Calculated properties

When rhombohedral ZnIn<sub>2</sub>S<sub>4</sub> is calculated with r2SCAN, the ε<sub>∞</sub> (r2SCAN) is 6.82. In experiments on ZnIn2S4 (layered), the electronic permittivity is 6 (in the basal plane, 300 K, infrared).

When orthorhombic BeSiN<sub>2</sub> is calculated with r2SCAN, the ε<sub>∞</sub> (r2SCAN) is 4.27.

We ran r2SCAN on trigonal CaAs<sub>2</sub>O<sub>6</sub> (P-31m) and found that its ε<sub>∞</sub> (r2SCAN) is 3.35.

We ran r2SCAN on Ca3BiBr3 (Pm-3m) and found that its ε<sub>∞</sub> (r2SCAN) is 4.79.

We ran r2SCAN on Cs2AuP (Cmcm) and found that its ε<sub>∞</sub> (r2SCAN) is 6.49.

We ran r2SCAN on scheelite-type RbIO<sub>4</sub> and found that its ε<sub>∞</sub> (r2SCAN) is 2.56.

When cubic Cs<sub>2</sub>KSbCl<sub>6</sub> (Fm-3m) is calculated with r2SCAN, the ε<sub>∞</sub> (r2SCAN) is 2.87.

When tetragonal Cs<sub>2</sub>HgI<sub>2</sub>F<sub>2</sub> (I4/mmm) is calculated with r2SCAN, the ε<sub>∞</sub> (r2SCAN) is 3.44.